Computed values

We ran WC on θ-tantalum nitride (space group P6̄m2) and found that its DOS within ~0.2 eV of E_F is 0.036 states/eV per atom.